Computed values

According to r²SCAN+rVV10, wurtzite AlN with O on 6.25% of the anion sites and compensating vacancies on 2.08% of the cation sites ((0001) film at +1% biaxial strain, Al47N45O3 cell) (remark: the same calculation in HSE06 missed its lab check) has a calculated electronic band gap (counting any defect levels) of 3.77 eV. According to LAK on r²SCAN geometries, an O atom (bonded to 1 In, 1 Ga and 1 Zn; to 2 In, 1 Ga and 1 Zn without the defect; 2.78 Å from the defect) at an O vacancy (charge +2; the missing O was bonded to 1 In, 1 Ga and 1 Zn; nearest metals Zn at 2.1 Å, Ga at 2.7 Å, In at 2.9 Å, Zn at 3.4 Å and Ga at 3.5 Å) in a-InGaZnO (In:Ga:Zn = 1:2:1) (remark: such values missed their lab check; a learned potential made the glass; includes a lasting rearrangement of the glass) has a ¹⁷O QCC (C_Q) of -2.61 MHz. At the scalar-relativistic Hartree-Fock level, the sulfur–germanium neutral-atom pair in isolation (lowest potential curve found, separated-atom asymptote set to zero) (remark: not checked against measurements) shows a pair potential V(r) at r = 1.8 Å of -2.425 eV. At the transition-state theory on optB88-vdW//r²SCAN+rVV10 level, the reaction Hf(NMe2)4 → C8H23HfN4* + H* (by C-H scission; Hf(NMe2)4 = tetrakis(dimethylamido)hafnium) at a full inhibitor layer of acetylacetone (enol) (bound by Hacac → C5H7O2* + ½ H2; 2.5 per nm²), less one molecule per cell, on bare ruthenium(0001) (cell footprint 1.57 nm², gas pressure set to 10 Pa) (remark: not checked against measurements; assumes that the H is carried off; with estimated vibrations) shows a log10(net TOF / s⁻¹) at 150 °C, without competing reactions of -0.1, a log10(net TOF / s⁻¹) at 250 °C, without competing reactions of -1.3 and a log10(net TOF / s⁻¹) at 350 °C, without competing reactions of -2.2. According to binary-encounter-Bethe (BEB) theory on Hartree-Fock orbitals with an ωB97M-V threshold, gaseous WO2I2 (name: diiododioxotungsten) (remark: not checked against measurements; Hartree-Fock's electronic state may differ from DFT's) has an electron-impact TICS at 12 eV of 0.558 Å², an electron-impact TICS at 15 eV of 2.57 Å², an electron-impact TICS at 20 eV of 6.29 Å², an electron-impact TICS at 30 eV of 11.0 Å², an electron-impact TICS at 50 eV of 14.5 Å² and an electron-impact TICS at 70 eV of 15.1 Å². According to HSE06, B_{Al} in AlN (net magnetization 1 μB (q = +1), 0 μB (q = 0)) (remark: such energies were too low in their lab check) has a vertical luminescence energy for conduction-band electron capture, initial defect charge +1 of 3.57 eV and an optical ionization energy (vertical) for hole detrapping from charge +1 of 2.02 eV. According to r²SCAN+rVV10, Fe single atom + V_S(top) + V_S(bottom), same column, in free-standing 1H-MoS₂ monolayer (at its adsorption site) (remark: this method missed its lab check) has an out-of-plane distance from the center plane of the sheet of 1.81 Å. According to r2SCAN, a substitutional vanadium impurity at the hafnium site in monoclinic HfO₂ (net magnetization 1 μB (q = 0), 2 μB (q = -1)) (remark: such energies were too low in their lab check) has a vertical luminescence energy for conduction-band electron capture, initial defect charge 0 of 1.47 eV and a vertical optical transition energy for electron ionization at q = -1 of 3.45 eV. According to r²SCAN+rVV10, BH₃ on the 2×1 Si(100) surface, each dimer half OH- and half H-terminated, with the OH ends all on one side of the row (molecular adsorption, coverage 0.85 nm⁻²) (remark: not checked against measurements) has an adsorption energy using one-half the total energy of free B₂H₆ as the zero of -0.09 eV. At the PBEsol ΔSCF on r²SCAN+rVV10 geometries level, an Al atom (bonded to O and 2 C, and to O of the surface) of intact adsorbed AlMe2(OiPr) on a-InGaZnO₄ functionalized with OH at 6.9 groups/nm² (θ = 0.86 nm⁻²) (remark: not checked against measurements; one small patch, and a learned potential made the glass; the surface is metastable, as it has a lower form; a bond of the surface opens) shows an Al 2p3/2 binding energy shift vs. gaseous dimethylaluminum isopropoxide (reference Al bonded to O and 2 C) of -1.80 eV. According to scalar-relativistic r²SCAN, the carbon–tantalum neutral-atom pair in isolation (for the lowest-energy unrestricted determinant found) (remark: spin-contaminated, so the true ground state's may differ) has a difference between the numbers of majority- and minority-spin electrons at 1.1 Å of 1, a difference between the numbers of majority- and minority-spin electrons at 1.2 Å of 1, a difference between the numbers of majority- and minority-spin electrons at 1.3 Å of 1, a difference between the numbers of majority- and minority-spin electrons at 1.4 Å of 1 and a difference between the numbers of majority- and minority-spin electrons at 1.5 Å of 1. According to ωB97X-D3(BJ), gaseous SnOCl⁻ (singlet, anion of: chlorooxotin) has a ZPVE of 0.075 eV.